HSE06 + spin-orbit coupling predicts that an In$_{0.625}$Al$_{0.375}$As/InP heterostructure (substrate: InP(001)) has a conduction band offset of the second layer with respect to the first layer of -0.0466 eV, a valence band offset of the first layer with respect to the second layer of 0.282 eV, a computed band gap of the first layer of 1.15 eV and a computed band gap of the second layer of 1.38 eV.